compound  case  theory  remark  activation barrier for a jump into an adjacent vacant Ti site [eV]  vacancy-mechanism activation energy referenced to Ti self-diffusion, ΔEm − Eb with Eb positive for attraction [eV]
Li_Ti substitutional defect in amorphous TiB2  sample mean, one value per site  PBEsol on r²SCAN geometries  not checked against measurements; a learned potential made the glass; other atoms move most in some hops; some hops end in hardly any well; sites were chosen for an easy hop of the host's atom  0.55  -1.19